Computed values

gas-phase electron-impact dissociative ionization e + Si₂Cl₆ → Si(SiCl₃)Cl₂⁺ + Cl + 2e; r2SCAN-D4//ωB97X-D3(BJ) (remark: not checked against measurements); thermochemical threshold at 0 K 12.12 eV
Au (Fm-3m, no. 225), glide on (111) with slip vector 1/6[11-2], under 3% compressive strain along the plane's normal, counting the work against that constant stress; LDA on r2SCAN geometries (remark: not checked against measurements); unstable stacking fault energy γ_usf with relaxation only normal to the slip plane 153 mJ/m²; γ-surface energy at the full slip vector, atoms relaxed only perpendicular to the slip plane 61.0 mJ/m²
reaction W(NO)(g) + e⁻ → W⁺(g) + NO⁻(g) + e⁻; CCSD(T)//ωB97X-D3(BJ) (remark: not checked against measurements; some of this molecule's thresholds have a large triples correction; a ground state's spin is unsure); thermochemical threshold at 0 K 10.54 eV
CrB-type YSi (Cmcm, no. 63), r2SCAN structure, axes c < a < b; DFT-r2SCAN; specific Sharvin conductance, (001) plane 0.693 ×10¹⁵ S/m²; specific Sharvin conductance, (100) plane 0.189 ×10¹⁵ S/m²; specific Sharvin conductance, (010) plane 0.282 ×10¹⁵ S/m²; specific Sharvin conductance, (110) plane 0.208 ×10¹⁵ S/m²; specific Sharvin conductance, (101) plane 0.534 ×10¹⁵ S/m²; specific Sharvin conductance, (011) plane 0.656 ×10¹⁵ S/m²
the gas-phase reaction TaEt → Ta + Et; a collision-limit estimate on ωB97M(2)//PBE0-D3(BJ) (remark: not checked against measurements; spin-orbit coupling is treated only roughly); upper limit of log10 k∞ (k∞ in s⁻¹) at 200 °C -6.2; upper limit of log10 k∞ (k∞ in s⁻¹) at 300 °C -2.4; upper limit of log10 k∞ (k∞ in s⁻¹) at 400 °C 0.3
amorphous mixed oxide of indium, gallium and zinc in the atomic proportions 5:1:6, Zn atom (bonded to 4 O; 2.40 Å from the defect) at an O vacancy (charge 0; the missing O was bonded to 2 In and 2 Zn; nearest metals Zn at 1.7 Å, In at 1.8 Å, In at 2.0 Å, Zn at 2.4 Å and Zn at 3.1 Å); DFT-r2SCAN (remark: such values missed their lab check; a learned potential made the glass); zinc-67 quadrupolar coupling C_Q 44.5 MHz; electric-field-gradient (EFG) asymmetry η 0.39
amorphous Si3N4 with 4.3 F and 4.3 NH per nm², etch step (*N)2SiF2 + H2O(g) → (*N)SiF2(OH) + *NH (H2O breaking the Si-N back bond; once the site has reacted with 1 HF), at a site where one Si atom starts bonded to F at 1.58, F at 1.58, N at 1.73, N at 1.74 Å, 1.16 nm² cell; RPBE//r2SCAN+rVV10 (remark: not checked against measurements; one patch of a glass that a learned potential made; one site of one small amorphous model; the surface is metastable, as it has a lower form); reactant adsorption energy before reaction (negative means binding) -0.16 eV; E_rxn at the lowest-energy site found, separated reactants → product -0.99 eV
gaseous SiF3(NHMe)⁺, doublet, cation of: trifluoro(methylamino)silane; ωB97X-D3(BJ); Si–F distance (center to ligand) 1.552 Å; Si–N interatomic distance 1.821 Å; minimum bond angle θ(F–Si–F) 114 deg; θ_max(F–Si–F) 115 deg; smallest F–Si–N bond angle 104 deg; max. bond angle F-Si-N 105 deg
decomposition of surface-bound HCN to surface-bound CH and N on Ir(111) with 3.9 coadsorbed C atoms per nm², 1.03 nm² cell; harmonic transition-state theory on RPBE//rev-vdW-DF2 (remark: the barrier may be too high, as the path starts above the reactants' lowest state; the layer rearranges into a higher form than its reference, and a lower one may exist; the search may have missed a lower arrangement of the layer); log10 of the rate constant of the forward reaction in s⁻¹ at 200 °C -5.5; log10 of the rate constant of the forward reaction in s⁻¹ at 300 °C -2.5; log10 of the rate constant of the forward reaction in s⁻¹ at 400 °C -0.4; base-10 logarithm of the per-site reverse rate constant in s⁻¹ at 300 °C and unit coverages -1.8; log10 of the unblocked reaction probability per gas-surface encounter at 300 °C (no blocking by the layer) -14.9
vapor-phase conversion of BCl₃ and SiCl₃ into BCl₂ and SiCl₄ by an abstraction mechanism; CCSD(T)//ωB97X-D3(BJ); H(products) − H(reactants) at 298 K 35.1 kJ/mol
clean copper (111) versus OH-terminated amorphous SiO₂ (4.1 OH/nm²), initial uptake of (cyclopentadienyl)tris(dimethylamido)hafnium after the inhibitor pivalic acid (100 Pa; a layer with a one-molecule gap in each cell wherever it stays), precursor at 10 Pa; transition-state theory on optB88-vdW//r2SCAN+rVV10 (no better than guessing on published processes) (remark: r2SCAN+rVV10 missed its lab check on sticking probabilities; first steps on ideal surfaces, not a film's selectivity; one patch of a glass that a learned potential made; the slab has a lower form; this approach missed its lab check on selectivity; uptake on Cu(111) is rough; uptake on SiO2 is rough); log10 of the ratio of the uptake rate on Cu(111) to that on SiO₂ at 250 °C -5.1
gas-phase reaction [MoOF4]2 → 2 MoOF4; PBE0-D3(BJ) (remark: not checked against measurements); dissociation enthalpy ΔH at 298 K 42.2 kJ/mol; ΔrS(298 K, 1 bar) 169 J/(mol K)
WSi2, step along [1-10] on the (110) surface, C11b structure, unreconstructed, one layer high, from the vicinal (1 1 -1) surface with terraces 7.8 Å wide, lowest-energy edge termination in PBEsol at midway chemical potentials, whose least coordinated atom is Si with 5 neighbours, with 1 more Si atom per period than the crystal and its terraces would have, mean over the Si atoms with 8 neighbours within 3.13 Å; DFT-PBEsol; atomic shift from the bulk-truncated position perpendicular to the vicinal plane (positive toward the vacuum) 0.04 Å; average bond length change relative to bulk 0.2 %
Pd₃B (Pnma, no. 62), r2SCAN structure, axes c < a < b; LAK + Boltzmann transport with a constant mean free path (remark: not checked against measurements); transverse Lorentz-force magnetoresistance Δρ/ρ (mean over three axes, B × MFP = 100 T nm) 2.7 %; transverse Lorentz-force magnetoresistance Δρ/ρ (mean over three axes, B × MFP = 1000 T nm) 46 %; orbital magnetoresistance with field parallel to current (average of three axes, B times mean free path = 100 T nm) 1.4 %; orbital magnetoresistance with field parallel to current (average of three axes, B times mean free path = 1000 T nm) 26 %
gas-phase reaction B(tBu)Cl2 → BHCl2 + Me2C=CH2; ωB97M(2)//PBE0-D3(BJ) (remark: not checked against measurements); molar enthalpy of reaction, Δ_rH_m, at 298 K 121.0 kJ/mol
aqueous equilibrium [Ce(NH3)(H2O)8]³⁺ ⇌ [Ce(NH3)(OH)(H2O)6]²⁺ + H2O + H⁺; r2SCAN-D4/SMD//B3LYP-D4 with 12 explicit outer waters (remark: the same calculation in ωB97M-V/SMD missed its lab check; the method's mean absolute error on like measurements is 2.6 log units; Ce's f orbital was held fixed, which can move it by several kJ/mol); −log₁₀ Ka (T = 25 °C) 7.4